Calculated properties

| compound | space group | system | measured | functional | remark | result |
|---|---|---|---|---|---|---|
| TiCo | Pm-3m | -4.5% biaxial strain in the (001) plane, other dimensions held | - | LDA | not the ground state | density of states within about 0.2 eV of the Fermi energy 1.184 states/eV per atom; ⟨vF⟩ 3.406 10⁵ m/s; strain energy Es 79.34 meV atom⁻¹; mean in-plane stress (negative in compression) -24.22 GPa |
| CoCu2Ag3In6 | P2/m | - | - | r2SCAN | - | calculated energy band gap 0.0 eV |
| MoWS4 | P-6m2 | (0001) plane strained biaxially by -1% | - | GFN1-xTB (tight binding) | doubtful: it relaxed to a cell whose proportions differ from the given one's by over 8% | min. optical phonon freq. at Γ (imag. as negative) 23.95 cm-1 |
| CoPd3AgCd3 | P4mm | - | - | PBE | - | ρ_calc 9.977 g/cc; average nearest-neighbour interatomic distance 2.780 Å; a 4.185 Å; lattice parameter c 7.825 Å; d_avg (Pd site to first-shell neighbours) 2.841 Å |
| CaSrSn2O6 | Fm-3m | - | - | PBEsol | - | bulk modulus B 160 GPa |
| GeSi2N4 | Pm | +2.4% biaxial strain in the (100) plane | - | PBE0@PBE | - | calculated minimum vertical band gap 5.573 eV |
| KLiTa2O6 | R3 | - | - | MACE-MPA-0 (machine-learned potential) | - | min. optical phonon freq. at Γ (imag. as negative) 48.45 cm-1 |
| 1T-TiSe2 | P-3m1 | +0.5% biaxial strain in the (0001) plane | - | vdW-DF-cx | - | min. optical phonon freq. at Γ (imag. as negative) 134.9 cm-1 |
| Na2HfVO4 | P4/mmm | - | - | PBEsol | - | ρ_calc 6.877 g/cc; average nearest-neighbour interatomic distance 2.113 Å; a 4.404 Å; lattice parameter c 4.226 Å; ⟨d⟩ from the Na site to its 6 NNs 2.172 Å |
| potassium metatantalate (KTaO3) | Pm-3m | (001) plane strained biaxially by -3% | unstrained KTaO3 (cubic perovskite, Pm-3m): highest zone-centre phonon = 838 cm⁻¹ (295 K, infrared reflectance) | PET-OMat-S (machine-learned potential) | without LO-TO splitting | highest optical phonon frequency at Γ 623 cm-1 |
| NbMnN | I-4m2 | - | - | MACE-MPA-0 (machine-learned potential) | - | V/N 12 A^3/atom |
| SnN | Fm-3m | - | - | PBEsol | - | bulk modulus B 146 GPa |